DFT results

W3IrB3 in Cmcm; r2SCAN meta-GGA; average interband contribution to Im(ε) in the 800–2500 nm range: 53
MgHf3 in I4/mmm; r2SCAN meta-GGA; average interband contribution to Im(ε) in the 800–2500 nm range: 50
ordered ScIn0.5Ga0.5 in P4/mmm; r2SCAN meta-GGA; average interband contribution to Im(ε) in the 800–2500 nm range: 28
LaCoRhAs2 in P4/nmm; r2SCAN meta-GGA; average interband contribution to Im(ε) in the 800–2500 nm range: 28
SrMgPd4Sb2 in R-3m; r2SCAN meta-GGA; average interband contribution to Im(ε) in the 800–2500 nm range: 18
Ba2Ga3Si in Fmmm; r2SCAN meta-GGA; average interband contribution to Im(ε) in the 800–2500 nm range: 11
Pd2RhSb in P4/mmm; r2SCAN meta-GGA; average interband contribution to Im(ε) in the 800–2500 nm range: 45
La2Pd6Si in R-3m; r2SCAN meta-GGA; average interband contribution to Im(ε) in the 800–2500 nm range: 25
Ta2S in Pbcm; r2SCAN meta-GGA; average interband contribution to Im(ε) in the 800–2500 nm range: 30
Ca2NiCuP2 in P-6m2; r2SCAN meta-GGA; average interband contribution to Im(ε) in the 800–2500 nm range: 12
Sc2PtAl3 in P63/mmc; r2SCAN meta-GGA; average interband contribution to Im(ε) in the 800–2500 nm range: 35
YCoAl3 in Pnma; r2SCAN meta-GGA; average interband contribution to Im(ε) in the 800–2500 nm range: 36
Mn2VGa in P4/mmm; r2SCAN meta-GGA; average interband contribution to Im(ε) in the 800–2500 nm range: 24
Pt9Al2Sn in P4/mmm; r2SCAN meta-GGA; average interband contribution to Im(ε) in the 800–2500 nm range: 26
YGaGe in Cc; r2SCAN meta-GGA; average interband contribution to Im(ε) in the 800–2500 nm range: 40
Y4AsP2S in P2/m; r2SCAN meta-GGA; average interband contribution to Im(ε) in the 800–2500 nm range: 0.74
ordered MgZrGa0.5Al0.5 in P-6m2; r2SCAN meta-GGA; average interband contribution to Im(ε) in the 800–2500 nm range: 29
Ni2CuZn in P4/mmm; r2SCAN meta-GGA; average interband contribution to Im(ε) in the 800–2500 nm range: 43
TmTc2 in P63/mmc; r2SCAN meta-GGA; average interband contribution to Im(ε) in the 800–2500 nm range: 64
Hf6PdGa2 in P-62m; r2SCAN meta-GGA; average interband contribution to Im(ε) in the 800–2500 nm range: 26
La2Pd4CuP3 in P-4m2; r2SCAN meta-GGA; average interband contribution to Im(ε) in the 800–2500 nm range: 26
YZr11 in P6/mmm; r2SCAN meta-GGA; average interband contribution to Im(ε) in the 800–2500 nm range: 52
MoCoP2 in Pnma; r2SCAN meta-GGA; average interband contribution to Im(ε) in the 800–2500 nm range: 23
Mo2Co3Ga in P63/mmc; r2SCAN meta-GGA; average interband contribution to Im(ε) in the 800–2500 nm range: 53
Ta4GeB3 in P63/mmc; r2SCAN meta-GGA; average interband contribution to Im(ε) in the 800–2500 nm range: 31
Pd2Al5 in C2/c; r2SCAN meta-GGA; average interband contribution to Im(ε) in the 800–2500 nm range: 32
Pd5Si in Cm; r2SCAN meta-GGA; average interband contribution to Im(ε) in the 800–2500 nm range: 35
TiPt9Ga2 in P4/mmm; r2SCAN meta-GGA; average interband contribution to Im(ε) in the 800–2500 nm range: 31
Ca3PtZn8 in R-3m; r2SCAN meta-GGA; average interband contribution to Im(ε) in the 800–2500 nm range: 48
Ta4WRu3 in I4/mmm; r2SCAN meta-GGA; average interband contribution to Im(ε) in the 800–2500 nm range: 32
CaAg3Te3 in R-3; r2SCAN+rVV10; average interband contribution to Im(ε) in the 800–2500 nm range: 7.9
In3SbSe2 in I4/mmm; r2SCAN+rVV10; average interband contribution to Im(ε) in the 800–2500 nm range: 14